First-principles data

Within r2SCAN meta-GGA, an O atom (bonded to 2 In and 1 Ga at 1.87 to 2.15 Å) in underdense amorphous InGaZnO4 of density 5.24 g/cm³ (non-defective cell, melt-quench realization 8) (remark: such values missed their lab check; a learned potential made the glass) is found to have a quadrupole coupling C_Q of ¹⁷O of 5.70 MHz and a field-gradient asymmetry η of 0.29.

An O atom (bonded to 4 In; 3.14 Å from the defect) at interstitial H (charge +1; as a hydroxyl; nearest metals In at 2.5 Å, In at 2.6 Å, In at 2.9 Å, In at 3.1 Å and In at 3.3 Å) in am-In2O3 was studied in LAK on r²SCAN geometries (remark: such values missed their lab check; a learned potential made the glass; the structure isn't a minimum in HSE06; the sign means little, as η is near 1), where its quadrupole coupling C_Q of ¹⁷O equals -1.67 MHz.

Within r2SCAN meta-GGA, an O atom (bonded to 1 In and 3 Zn; 3.41 Å from the defect) at an O vacancy (charge +2; the missing O was bonded to 2 In and 2 Zn; nearest metals Zn at 2.3 Å, In at 2.5 Å, In at 2.7 Å, Zn at 3.1 Å and Zn at 3.2 Å) in a-InZnO (In:Zn = 1:1) (remark: such values missed their lab check; a learned potential made the glass) is found to have a quadrupole coupling C_Q of ¹⁷O of -2.81 MHz and a field-gradient asymmetry η of 0.82.

Within r2SCAN meta-GGA, an O atom (bonded to 1 In and 2 Zn; to 1 In, 1 Ga and 2 Zn without the defect; 3.82 Å from the defect) at an O vacancy holding one H (charge -1; as H on metal; the missing O was bonded to 1 In, 1 Ga and 2 Zn; nearest metals In at 1.9 Å, Ga at 1.9 Å, Zn at 2.4 Å, Zn at 2.4 Å and Zn at 3.4 Å) in a-InGaZnO (In:Ga:Zn = 2:1:3) (remark: such values missed their lab check; a learned potential made the glass; it may ionize in a larger cell; metals trap two of the electrons, and in HSE06 such forms are almost never as stable as charge +1) is found to have a quadrupole coupling C_Q of ¹⁷O of 2.61 MHz and a field-gradient asymmetry η of 0.77.

An O atom (bonded to 2 In and 1 Ga; 2.67 Å from the defect) at an O vacancy holding two H (charge 0; as two H on metals; the missing O was bonded to 3 In and 1 Zn; nearest metals In at 2.1 Å, Zn at 2.3 Å, In at 2.5 Å, In at 2.6 Å and Zn at 3.4 Å) in a-InGaZnO (In:Ga:Zn = 1:1:2) was studied in r2SCAN meta-GGA (remark: such values missed their lab check; a learned potential made the glass; includes a lasting rearrangement of the glass), where its quadrupole coupling C_Q of ¹⁷O equals 5.17 MHz and its field-gradient asymmetry η equals 0.29.

Within HSE06 on r²SCAN geometries, an O atom (bonded to 2 In and 1 Ga; 3.15 Å from the defect) at an O vacancy (charge 0; the missing O was bonded to 2 In and 2 Ga; nearest metals Ga at 1.5 Å, In at 1.9 Å, In at 2.3 Å, Ga at 2.5 Å and Ga at 3.4 Å) in a-InGaO (In:Ga = 1:2) (remark: such values missed their lab check; a learned potential made the glass) is found to have a quadrupole coupling C_Q of ¹⁷O of 4.39 MHz.

An O atom (neighbours Zn at 1.86 Å (which has 4 O), Zn at 1.86 Å (5 O), In at 2.07 Å (6 O); 2.75 Å from the defect) at interstitial H (charge -1; as H on metal; nearest metals Zn at 1.6 Å, In at 1.9 Å, In at 3.0 Å, Zn at 3.3 Å and Zn at 3.3 Å) in a-InGaZnO (In:Ga:Zn = 2:2:1) was studied in HSE06 on r²SCAN geometries (remark: such values missed their lab check; a learned potential made the glass; usually not the lowest form at this charge; includes a lasting rearrangement of the glass), where its quadrupole coupling C_Q of ¹⁷O equals 4.60 MHz and its field-gradient asymmetry η equals 0.51.

Within r2SCAN meta-GGA, an O atom (bonded to 4 In at 2.09 to 2.40 Å) in amorphous In-Ga-Zn oxide (In:Ga:Zn = 3:1:1) (defect-free, quenched sample 4) (remark: such values missed their lab check; a learned potential made the glass) is found to have a quadrupole coupling C_Q of ¹⁷O of 2.57 MHz and a field-gradient asymmetry η of 0.78.

An O atom (bonded to 2 Ga and 1 Zn; 3.69 Å from the defect) at an O vacancy holding one H (charge -1; as H on metal; the missing O was bonded to 3 Ga; nearest metals Ga at 1.5 Å, Ga at 1.7 Å, Ga at 1.9 Å, Ga at 3.3 Å and Ga at 3.5 Å) in a-GaZnO (Ga:Zn = 5:1) was studied in HSE06 on r²SCAN geometries (remark: such values missed their lab check; a learned potential made the glass; metals trap two of the electrons, and in HSE06 such forms are almost never as stable as charge +1), where its quadrupole coupling C_Q of ¹⁷O equals 6.13 MHz.

An O atom (bonded to 2 In and 2 Zn at 1.94 to 2.25 Å) in a-InGaZnO (In:Ga:Zn = 2:1:1) (non-defective cell, melt-quench realization 2) was studied in r²SCAN with semicore states (remark: such values missed their lab check; a learned potential made the glass), where its quadrupole coupling C_Q of ¹⁷O equals -1.04 MHz.

Within HSE06 on r²SCAN geometries, an O atom (bonded to 1 Ga and 3 Zn; 3.26 Å from the defect) at an O vacancy (charge 0; the missing O was bonded to 1 In, 1 Ga and 2 Zn; nearest metals Ga at 1.7 Å, Zn at 1.9 Å, Zn at 2.0 Å, In at 2.9 Å and Ga at 3.2 Å) in a-InGaZnO (In:Ga:Zn = 4:2:3) (remark: such values missed their lab check; a learned potential made the glass) is found to have a quadrupole coupling C_Q of ¹⁷O of 2.57 MHz.

An O atom (bonded to 3 In and 1 Zn; 3.33 Å from the defect) at an O vacancy holding one H (charge -1; as H on metal; the missing O was bonded to 3 In and 1 Zn; nearest metals Zn at 1.8 Å, In at 1.8 Å, In at 2.2 Å, Zn at 2.9 Å and In at 3.2 Å) in amorphous In-Zn oxide (In:Zn = 2:1) was studied in r2SCAN meta-GGA (remark: such values missed their lab check; a learned potential made the glass; it may ionize in a larger cell; metals trap two of the electrons, and in HSE06 such forms are almost never as stable as charge +1), where its quadrupole coupling C_Q of ¹⁷O equals 2.45 MHz and its field-gradient asymmetry η equals 0.86.

Within HSE06 on r²SCAN geometries, an O atom (bonded to 3 Ga; 2.29 Å from the defect) at an O vacancy holding one H (charge +1; as H on metal; the missing O was bonded to 3 Ga; nearest metals Ga at 1.8 Å, Ga at 1.9 Å, Ga at 2.4 Å, Ga at 3.3 Å and Ga at 3.6 Å) in amorphous Ga2O3 (remark: such values missed their lab check; a learned potential made the glass) is found to have a quadrupole coupling C_Q of ¹⁷O of 6.26 MHz.

An O atom (neighbours Ga at 1.89 Å (which has 4 O), Ga at 1.94 Å (4 O), In at 2.39 Å (6 O); 3.24 Å from the defect) at an O vacancy (charge 0; the missing O was bonded to 1 In and 2 Ga; nearest metals In at 1.7 Å, Ga at 1.8 Å, Ga at 2.5 Å, Ga at 3.3 Å and In at 3.4 Å) in amorphous In-Ga oxide (In:Ga = 2:1) was studied in LAK on r²SCAN geometries (remark: such values missed their lab check; a learned potential made the glass; includes a lasting rearrangement of the glass), where its quadrupole coupling C_Q of ¹⁷O equals -4.11 MHz and its field-gradient asymmetry η equals 0.86.

An O atom (bonded to 2 In and 1 Ga; 3.06 Å from the defect) at interstitial H (charge -1; as a hydroxyl; nearest metals Ga at 2.5 Å, In at 2.5 Å, Ga at 2.5 Å, Ga at 2.8 Å and In at 2.9 Å) in a-InGaO (In:Ga = 1:5) was studied in r2SCAN meta-GGA (remark: such values missed their lab check; a learned potential made the glass; metals trap two of the electrons, and in HSE06 such forms are almost never as stable as charge +1), where its quadrupole coupling C_Q of ¹⁷O equals 5.86 MHz and its field-gradient asymmetry η equals 0.70.